First-principles data

Task: estimate the r2SCAN result for Sr3WTe5 in P-1.
Answer: magnetization M 0.0 Bohr magnetons per atom